Calculated properties

Co (Fm-3m), in shear on (111) along [11-2], other stresses relaxed / DFT (PBEsol) (remark: past the first instability in PBEsol) / total magnetic moment per 1-atom cell at 10.5% shear strain: 1.62 μB / total magnetic moment per 1-atom cell at 12.2% shear strain: 1.63 μB / total magnetic moment per 1-atom cell at 14% shear strain: 1.64 μB / total magnetic moment per 1-atom cell at 15.7% shear strain: 1.64 μB / total magnetic moment per 1-atom cell at 17.5% shear strain: 1.64 μB / total magnetic moment per 1-atom cell at 21% shear strain: 1.65 μB
AlN (P6_3mc), ordered alloy formed by replacing 1 out of every 8 N atoms with Te, wurtzite structure, neutral Al8N7Te cell of symmetry P3m1, in tension along [0001], other stresses relaxed / DFT (r2SCAN) / total magnetic moment of the 16-atom cell at a tensile strain of 0%: 1 μB / total magnetic moment of the 16-atom cell at a tensile strain of 1%: 1 μB / total magnetic moment of the 16-atom cell at a tensile strain of 2.5%: 1 μB / total magnetic moment of the 16-atom cell at a tensile strain of 5%: 1 μB / total magnetic moment of the 16-atom cell at a tensile strain of 6.2%: 1 μB / total magnetic moment of the 16-atom cell at a tensile strain of 7.5%: 1 μB